According to DFT (PBE), NbTaN2 in P-6, no. 174 (biaxial ε_∥ = -0.5%, (0001) plane) (remark: doubtful) has a density of states within about 0.4 eV of the Fermi level of 0.138 states/eV per atom.
According to DFT (PBEsol), Ru3NiSi8 in Pm-3m, no. 221 has a density of states within about 0.4 eV of the Fermi level of 0.472 states/eV per atom.
According to optB88-vdW, Sn2Zr2SSe7 in Cm, no. 8 (remark: doubtful) has a density of states within about 0.4 eV of the Fermi level of 0.253 states/eV per atom.
According to LAK, Hf2W2S7Se in Pm, no. 6 (cell parameters taken from W2Mo2S7Se) has a density of states within about 0.4 eV of the Fermi level of 0.391 states/eV per atom.
According to AM05, V2GaO4 in Fd-3m (-1% biaxial strain in the (110) plane) has a density of states within about 0.4 eV of the Fermi level of 0.646 states/eV per atom.
According to DFT-LDA, PbSi2 in P3m1, no. 156 (cell parameters taken from SnSi2) has a density of states within about 0.4 eV of the Fermi level of 0.267 states/eV per atom.
At the AM05 level, NbZr6N7 in R-3m, no. 166 (biaxial ε_∥ = -0.5%, (0001) plane) shows a density of states within about 0.4 eV of the Fermi level of 0.325 states/eV per atom.
At the WC level, LaYRh6Al4 in P6/mmm (remark: doubtful) shows a density of states within about 0.4 eV of the Fermi level of 0.517 states/eV per atom.
According to DFT (PBE), VNbN2 in Pmma, no. 51 has a density of states within about 0.4 eV of the Fermi level of 0.355 states/eV per atom and an energy relative to the P-6m2 order of -15.29 meV/atom.
According to SCAN, Nb3HfSi2C6 in P3m1, no. 156 has a density of states within about 0.4 eV of the Fermi level of 0.247 states/eV per atom.
At the DFT-LDA level, NaMo3O9 in P6/mmm shows a density of states within about 0.4 eV of the Fermi level of 0.155 states/eV per atom.
According to r2SCAN meta-GGA, ditungsten carbide (W2C) in Pbcn, no. 60 has a density of states within about 0.4 eV of the Fermi level of 0.452 states/eV per atom.